First-principles data

The (0001) surface of Sn2Te3 (P-31m) was studied in r²SCAN+rVV10, where its surface energy equals 0.1 J/m2.
Within an optimally tuned hybrid (PBE-based), CdAsP (I212121) is found to have a tuned share of exact exchange at short range of 23.2 %.
Within r²SCAN, NaLiV2O6 (C2/c) is found to have a formation energy of -2.5 eV/atom.
Within HSE, CaZn2O3 (Immm) is found to have a calculated least direct gap of 3.70 eV.
Within r²SCAN, tetragonal SrCuO<sub>2</sub> is found to have a volume of 13 Å³/atom.
Within r²SCAN+U, iron sesquioxide (Ia-3, cubic) is found to have a gain of a non-collinear order over the lowest collinear one of 0.0 meV per magnetic atom, a gain of a non-collinear order with the crystal held of 4.2 meV per magnetic atom, a gain of a non-coplanar order over the lowest flat or collinear one of 0.0 meV per magnetic atom, a gain of the lowest order found, collinear or not, over the try's own of 0.0 meV per magnetic atom, a net moment per magnetic atom with spins free to turn of 0.00 μB and a magnetisation with spins free to turn of 0.00 T.
Within r²SCAN, FeCo3Ge (R-3m) is found to have a bulk modulus of 204 GPa.
dithorium trisulfide (Pnma, orthorhombic) was studied in r²SCAN, where its density equals 7.92 g/cm³, its energy above competing phases equals 0 meV/atom, its cohesive energy equals 6.38 eV/atom and its states at Fermi level equals 0.43 per eV per atom. When it is measured, the density is 7.87 g/cm³ (orthorhombic).
rock-salt BaTe (Fm-3m) was studied in r²SCAN+rVV10, where its density equals 5.10 g/cm³, its energy above competing phases equals -314 meV/atom and its cohesive energy equals 4.48 eV/atom. As measured, BaTe (Fm-3m) has a density of 5.13 g/cm³ (298 K) and a cohesive energy of 707 kJ/mol (heats of formation).
Ca3RuO6 (R-3) (double counting: following, kelvin: 600) was studied in r²SCAN+DMFT at 600 K, paramagnetic, where its paramagnet's gap by DMFT equals 0.0 eV, its paramagnet's largest lasting local moment along one axis by DMFT equals 2.02 μB and its largest instantaneous local moment along one axis by DMFT equals 2.42 μB.
rock-salt strontium polonide was studied in the RPA on a second structure type (on r²SCAN's orbitals), where its relative energy of the zinc-blende form by the RPA equals 356 meV per atom.
Ba<sub>3</sub>Ti<sub>2</sub>O<sub>7</sub> (barium titanium oxide) (Fmm2, orthorhombic) was studied in r²SCAN, where its density equals 5.95 g/cm³, its energy above competing phases equals 6 meV/atom and its cohesive energy equals 6.27 eV/atom.